First-principles data

interstitial O near the interface of amorphous Al2O3 on amorphous InGaZn4O7, 5.4 Å into the amorphous Al2O3 from interface 2, bonded to 1 O at charge +2, bonded to 4 Al at charge -2 / HSE (remark: one site in one model; shallow levels aren't counted; the defect moves or rebonds away from this site; its depth differs with its charge) / stable charge state q at E$_{F}$ = E$_{V}$ (amorphous InGaZn$_{4}$O$_{7}$): 2 e / charge state of lowest formation energy at the conduction band minimum of amorphous InGaZn$_{4}$O$_{7}$: -2 e